Compound; Symmetry; Theory; Remark; Enthalpy of formation [eV atom⁻¹]
HgMg3O4; P3m1, trigonal; DFT-PBEsol; -; -2.0
BaTaO3; Pm-3m; r²SCAN+rVV10; -; -3.2
CuPtLa2; Amm2, orthorhombic; r²SCAN+rVV10; -; -0.7
TiPd6In; P4/mmm; DFT-HSE06; doubtful: it includes the strain energy of another functional's geometry; -0.7
GaCo4Lu; F-43m, cubic; mBEEF; -; -0.2
HgAg2SiSe4; I-42m, tetragonal; DFT-r2SCAN; -; -0.3
SnOs2Ti; Fm-3m, cubic; DFT-PBEsol; -; -0.2
Ni2La2AsP; P-6m2, hexagonal; DFT-PBEsol; -; -1.1
ScYSi; P4/nmm, tetragonal; DFT-PBEsol; -; -0.7
AlIn2Se2S2; C2/m; AM05; doubtful: it includes the strain energy of another functional's geometry; -0.5
VSr3O4; P2/c, monoclinic; DFT-PBEsol; -; -2.4
BiInSnSe; P3m1, trigonal; r²SCAN+D3(BJ); -; -0.3